First-principles data

- CsTcF6 in R-3m, No. 166, +1.5% biaxial strain in the (0001) plane: DFT-PBEsol elastic strain energy 0.108 meV/atom, half-trace of the in-plane stress tensor (compression negative) 0.307 GPa